## clean (110) surface of tungsten, C atom (bonded to 2 H, C and Al, and to W of the surface; C-C 1.52 Å, C-Al 2.16 Å, C-surface W 2.44 Å) of intact adsorbed AlEt3, adsorption density 0.88 nm⁻²
RPBE ΔSCF on r²SCAN+rVV10 geometries results
remark: its lab check passed, but had no case like this; at best metastable, as a reacted form is lower
C 1s core-level binding energy relative to E_F (calibrated against one experimental peak): 284.22 eV

## (101) surface of α-cristobalite SiO₂ with a single-silanol density of 4.9 nm⁻², O atom (in C13H17O4Zr; bonded to C and O; accepting an H bond from O; one of 2 alike) of the adsorbed product of the step O-Zr(MeCp)2(OMe)* + O3 → O-Zr(MeCp)(OMe)(MeCpO3)* (earlier: Zr(MeCp)2Me(OMe) binds at O-H and loses Me as CH4), adsorption density 0.61 nm⁻²
r²SCAN ΔSCF on r²SCAN+rVV10 geometries results
remark: its lab check passed, but had no case like this; the product may have lower forms
O 1s XPS shift due to initial-state effects, measured from the substrate's own peak: 2.24 eV